First-principles data

Within MACE-MPA-0 (machine-learned potential), RbNaOsO₄ in I4̄ (remark: without LO-TO splitting) is found to have a top zone-centre optical mode of 859 1/cm. Na₂LiAs₉ in C2/m was studied in PET-OMat-S (machine-learned potential) (remark: without LO-TO splitting), where its top zone-centre optical mode equals 415 1/cm. RbTlPdF₃Br in Pm was studied in r²SCAN (remark: without LO-TO splitting), where its top zone-centre optical mode equals 501 1/cm. Within PBEsol, YLuO₃ in Pnma (remark: without LO-TO splitting) is found to have a top zone-centre optical mode of 648 1/cm. BaMgSnSe₄ in P4/nbm was studied in r²SCAN (remark: without LO-TO splitting), where its top zone-centre optical mode equals 319 1/cm. In₅AlN₃P₃ in P3m1 was studied in PBEsol (remark: without LO-TO splitting), where its top zone-centre optical mode equals 676 1/cm. RhNi7 in Fm-3m was studied in r²SCAN (remark: without LO-TO splitting), where its top zone-centre optical mode equals 307 1/cm. Within PET-OMAD-S (machine-learned potential), TiNiCuAl in F4̄3m (remark: without LO-TO splitting) is found to have a top zone-centre optical mode of 305 1/cm. Within HSE06, Zr₂CoSi₂ in C2/m (under uniaxial strain of -3% in the [100] direction) (remark: without LO-TO splitting) is found to have a top zone-centre optical mode of 427 1/cm. Within PBEsol, LiYRhSb in F-43m (remark: without LO-TO splitting) is found to have a top zone-centre optical mode of 343 1/cm. ordered Ga₀.₇₅Al₀.₂₅As in R3m was studied in r²SCAN (remark: without LO-TO splitting), where its top zone-centre optical mode equals 374 1/cm. Within HSE06, BaNbBiO6 in P312 (remark: without LO-TO splitting) is found to have a top zone-centre optical mode of 710 1/cm. Within LDA, ordered LiSe₀.₇₅S₀.₂₅ in P3m1 (+5.4% [0001]/[112̄0] shear strain) (remark: without LO-TO splitting) is found to have a top zone-centre optical mode of 364 1/cm. Within PBEsol, HfScSi in Ima2 (remark: without LO-TO splitting) is found to have a top zone-centre optical mode of 323 1/cm. Within PBEsol, MgB₂GeN₄ in I4̄2m (remark: without LO-TO splitting) is found to have a top zone-centre optical mode of 922 1/cm. Within PET-MAD-S 1.6 (machine-learned potential), In₂Ga₂NSb₃ in Cm (at 3 GPa) (remark: without LO-TO splitting) is found to have a top zone-centre optical mode of 575 1/cm. Within PBEsol, stannite Cu₂CdSnS₄ in I4̄2m (under uniaxial strain of +1.2% in the [001] direction) (remark: without LO-TO splitting) is found to have a top zone-centre optical mode of 337 1/cm. Within r²SCAN, Mn₆SiGe₂ in P6̄2m (remark: without LO-TO splitting) is found to have a top zone-centre optical mode of 468 1/cm. Within PET-OMat-S (machine-learned potential), PbHgTe2 in Pmn21 (at 1 GPa) (remark: without LO-TO splitting) is found to have a top zone-centre optical mode of 130 1/cm. Within PBEsol, Au3GaBi2 in I4/mmm (on the lattice of Au3SnBi2) (remark: without LO-TO splitting) is found to have a top zone-centre optical mode of 170 1/cm. Within PET-OMat-S (machine-learned potential), L21 ScCo₂Sn ((001)-plane biaxial strain: -1.5%) (remark: without LO-TO splitting) is found to have a top zone-centre optical mode of 270 1/cm. Within r²SCAN, Zr₂HgI₂Br₂ in C2/m (remark: without LO-TO splitting) is found to have a top zone-centre optical mode of 249 1/cm. Within r²SCAN, SrZnOTe in P6₃mc (remark: without LO-TO splitting) is found to have a top zone-centre optical mode of 585 1/cm. LiCuS in P6₃/mmc was studied in PET-OMat-S (machine-learned potential) (remark: without LO-TO splitting), where its top zone-centre optical mode equals 356 1/cm.